Computed values

## Pt2CuSi6 [I4/mmm]
r²SCAN results
volume: 15.5 Å³ per atom